Computed values

* extra Ru atom in borophosphosilicate glass with 3 B and 2 P per 14 Si, charge state +3, ground-state site in each structural model, averaged over models: r2SCAN meta-GGA (remark: the glass is a bond-switching model) Bader charge of Ru 1.60 e, total magnetic moment 2 μ_B